HSE06 hybrid DFT predicts that MgTaNbO4 [Pmma] has a calculated band gap of 1.94 eV.
r2SCAN meta-GGA predicts that the (213) surface of LaNi2B2C [I4/mmm] (no spin) has a work function of 3.20 eV.
Boltzmann equation in r2SCAN predicts that ScTa3S6 [P6322] (temperature: 300) has a mean lattice thermal conductivity in r2SCAN at 300 K of 22.1 W/(m K), a lattice thermal conductivity in its worst direction at 300 K by the Boltzmann equation in r2SCAN of 8.43 W/(m K), a ratio of the best direction's lattice thermal conductivity to the worst's at 300 K by the Boltzmann equation in r2SCAN of 3.43, a mean width of the phonons, as a share of their frequency, at 300 K by the Boltzmann equation in r2SCAN of 0.40 % and a share of the lattice thermal conductivity that is tunnelling between modes at 300 K by the Boltzmann equation in r2SCAN of 0.61 %.
HSE06 hybrid DFT predicts that TlPdSe2 [R-3m] has a magnetic moment of 0.00 μB/atom.
Boltzmann equation in the hybrid HSE06 gives CaAs2O6 [P63/mcm] (temperature: 300) a mean lattice thermal conductivity at 300 K by the Boltzmann equation in HSE06 of 19.98 W/(m K), a lattice thermal conductivity in its worst direction at 300 K by the Boltzmann equation in HSE06 of 8.05 W/(m K), a ratio of the best direction's lattice thermal conductivity to the worst's at 300 K by the Boltzmann equation in HSE06 of 3.22, a mean width of the phonons, as a share of their frequency, at 300 K by the Boltzmann equation in HSE06 of 0.82 % and a share of the lattice thermal conductivity that is tunnelling between modes at 300 K by the Boltzmann equation in HSE06 of 2.33 %.
Boltzmann equation in r2SCAN predicts that Cs2Rb6AuIn11 [R-3c] (temperature: 300) has a mean lattice thermal conductivity in r2SCAN at 300 K of 0.26 W/(m K), a lattice thermal conductivity in its worst direction at 300 K by the Boltzmann equation in r2SCAN of 0.25 W/(m K), a ratio of the best direction's lattice thermal conductivity to the worst's at 300 K by the Boltzmann equation in r2SCAN of 1.02, a mean width of the phonons, as a share of their frequency, at 300 K by the Boltzmann equation in r2SCAN of 5.15 % and a share of the lattice thermal conductivity that is tunnelling between modes at 300 K by the Boltzmann equation in r2SCAN of 30.24 %.
Experimentally, CaO (Fm-3m) has a bulk modulus of 114 GPa (298 K, crystalline). r2SCAN meta-GGA predicts that CaO (calcia) has a bulk modulus of 117 GPa.
r2SCAN+rVV10 predicts that WTe [P63/m] has a formation energy of -0.03 eV/atom.